DFT results

When TmYAg₂Te₄ (space group Cmm2) is calculated with r2SCAN+rVV10, the me* (DOS) is 1.0 m₀, the electron effective density of states (Nc) at 300 K is 2.5e+19 cm^-3, the gap to the next-higher conduction band is 0.09 eV, the hole effective mass mp* is 0.43 m₀, the hole DOS effective mass is 0.42 m₀ and the hole effective density of states (Nv) at 300 K is 6.9e+18 cm^-3.